Within RPBE//rev-vdW-DF2, TiHF* → TiF* + H* on N/Ti-terminated TiN(100) (remark: this method puts whole depositions too far uphill) is found to have a reaction energy with each species adsorbed separately of 1.05 eV.